Calculated properties

- reaction MoO2Br2(g) + 3 SiCl4(g) + 8 H2(g) → MoSi2(s) + SiBr2(g) + 12 HCl(g) + 2 H2O(g): CCSD(T) with measured sublimation enthalpies and rev-vdW-DF2's formation energy of the solid reaction enthalpy at 298 K 6.91 eV
- AlAs in F-43m, under a constant hydrostatic pressure of 4 GPa, in tension along [100], other stresses relaxed, stress and strain counted from the hydrostatic state: DFT-PBEsol true tensile stress (at 15% tensile strain) 14.1 GPa, true tensile stress (at 17.5% tensile strain) 16.7 GPa, true tensile stress (at 20% tensile strain) 19.3 GPa, true tensile stress (at 22.5% tensile strain) 21.5 GPa, true tensile stress (at 25% tensile strain) 23.3 GPa
- pristine anatase TiO2(101), Cl atom (bonded to Hf) of intact adsorbed HfCl4, coverage 0.86 per nm²: HSE06 ΔSCF on r2SCAN+rVV10 geometries (remark: not checked against measurements) core-level Cl 2p3/2 binding-energy shift (relative to Cl bonded to Hf in gaseous HfCl4) -2.66 eV
- a regular Ge-Ge bond near the interface of GeO2 on Ge(001) (model 2), 0.3 Å into the Ge from interface 1, at a site bonded to 3 Ge + 1 O: DFT-r2SCAN (remark: one site in one model; one charge is only metastable; the same calculation in HSE06 missed its lab check) transition level above valence band of Ge (+2/0) -1.05 eV
- substitutional In on the S site in freestanding 1T-HfS2 monolayer: r2SCAN+rVV10 + SOC (remark: such values missed their lab check) transition level above valence band (+2/+1) 0.85 eV, transition level below conduction band (+2/+1) 0.72 eV, transition level relative to the vacuum level (+2/+1) -5.79 eV
- zinc on the hafnium site near the interface of a-HfO2 on a-InGa3Zn2O8, 2.5 Å into the amorphous HfO2 from interface 2, at a site bonded to 6 O: DFT-HSE06 (remark: one site in one model; the glass itself may hold the carrier; includes a wider rearrangement of the stack; involves a charge at which the stack's own anions bond to each other; this method missed its lab check) transition level above valence band of amorphous InGa3Zn2O8 (+3/+2) 0.95 eV, transition level below conduction band of amorphous InGa3Zn2O8 (+3/+2) 1.91 eV, transition level above valence band of amorphous HfO2 (+3/+2) 0.87 eV, transition level below conduction band of amorphous HfO2 (+3/+2) 4.68 eV
- Ge(111):H (1 H per top Ge), etch step (*Ge)GeH2F + HCl(g) → *GeH + GeH2ClF(g) (HCl breaking the last Ge-Ge back bond), 1.25 nm² cell: transition-state theory on HSE06-D3(BJ)//r2SCAN+rVV10 with a CCSD(T) cluster correction (remark: r2SCAN+rVV10 missed its lab check on barriers) log10 of the rate of crossing the barrier in s⁻¹ (from the gas at 1 Torr, per free site, 25 °C) -21.8, log10 of the rate of crossing the barrier in s⁻¹ (from the gas at 1 Torr, per free site, 250 °C) -11.3, log10 of the rate of crossing the barrier in s⁻¹ (from the gas at 1 Torr, per free site, 600 °C) -5.6, log10 of the rate constant of crossing the barrier in s⁻¹ (from the adsorbed state, 25 °C) -17.0, log10 of the rate constant of crossing the barrier in s⁻¹ (from the adsorbed state, 250 °C) -4.6, log10 of the rate constant of crossing the barrier in s⁻¹ (from the adsorbed state, 600 °C) 2.0
- GaP, Ru_Ga, charge -1, spin 1, about C3v symmetry, nucleus: P with 1 Ru at 2.27 Å and 3 Ga at 2.36 to 2.37 Å, 2.27 Å from the atom with the most spin: DFT-HSE06 (remark: the ground state is unsure) net spin on the atom (in its Voronoi cell) 0.019 electrons, net s spin on the atom (in its PAW sphere) -0.004 electrons, net p spin on the atom (in its PAW sphere) -0.020 electrons, net d spin on the atom (in its PAW sphere) 0.013 electrons
- Si3N4/GaN (polar faces), Ga atom (bonded to 4 N at 1.87 to 1.99 Å; 3.0 Å from the defect's centre; 1.4 Å into the GaN from the interface at the N face (000-1) of GaN) at a Si dangling bond (backed by three N) (charge 0; spin moment 1 μB; 1.0 Å into the amorphous Si3N4 from the interface at the N face (000-1) of GaN) in a stack: PBEsol ΔSCF on HSE06 geometries (remark: atoms' shifts narrowly missed their lab check; one small model of the interface; the mean of any spin-split line) core-level Ga 2p binding-energy shift (relative to the same atom without the defect) -0.02 eV
- polar orthorhombic (Pca21) Hf0.5Zr0.5O2 with Sc on 6.25% of the cation sites and Cl on 3.12% of the anion sites, stress-free, one quasi-random Hf15Zr15Sc2O62Cl2 cell: DFT (LDA) mean static permittivity (at fixed strain) 23.2, static permittivity along the long axis a (at fixed strain) 20.6, static permittivity along b (at fixed strain) 24.8, static permittivity along the polar axis c (at fixed strain) 24.1
- reaction Co(EtCp)2* → Co(cyclo[C(CHCH3)CHCHCHCH])(EtCp)* + H* on Co/Si-terminated CoSi2(110): harmonic transition-state theory on RPBE//rev-vdW-DF2 log10 of the forward rate constant in s⁻¹ (200 °C) -2.8, log10 of the forward rate constant in s⁻¹ (300 °C) -0.4, log10 of the forward rate constant in s⁻¹ (400 °C) 1.3, log10 of the backward rate constant in s⁻¹ (300 °C, per site at unit coverages) 13.1, log10 of the reaction probability per collision from the gas (300 °C) -16.3
- gas-phase ion-pair formation e⁻ + Zn(dmp)2 → Zn(dmp)⁻ (rearranged) + dmp⁺ (rearranged) + e⁻, dmp: 3-dimethylaminopropyl: ωB97M-V//ωB97X-D3(BJ) (remark: not checked against measurements) thermochemical threshold energy at 0 K 7.78 eV
- Br-covered Ir(100) at a coverage of 0.9 Br atoms/nm², starting from the clean surface, reaction HBr(g) → Br(surface) + 1/2 H2(g), 1.18 nm² cell: RPBE//r2SCAN+rVV10 (remark: r2SCAN+rVV10 missed its lab check) mean reaction energy (from zero up to this coverage) -0.99 eV
- an extra Ir atom in amorphous SiOₓ with x = 1.5, charge 0, mean over cells: HSE06 on r2SCAN geometries (remark: not checked against measurements; the glass is a bond-switching model; may be too low, as a lower state was found) barrier to migrate 10 Å from its lowest site 3.65 eV
- NH2-terminated α-cristobalite SiO2(101) at 4.9 NH2 nm⁻², etch step (*O)3Si(NH2) + HF(g) + NH3(g) → (*O)3SiF + NH3(g) + NH3(g) (HF replacing NH2, with NH3 as the proton's relay), 1.63 nm² cell: r2SCAN+rVV10 (remark: the surface is metastable, as it has a lower form) highest occupied level of the slab (before the step, relative to vacuum) -5.93 eV, lowest unoccupied level of the slab (before the step, relative to vacuum) -0.50 eV, highest occupied level of the slab (after the step, with any gaseous product gone, relative to vacuum) -5.85 eV, lowest unoccupied level of the slab (after the step, with any gaseous product gone, relative to vacuum) -0.60 eV
- fluorite CaF2, O_F-O_F complex, charge +1, D2h symmetry, local vibrational mode: the 2nd highest of 2: HSE06 at r2SCAN's lattice (remark: may lie within the host's longitudinal optical band) harmonic wavenumber 456 cm-1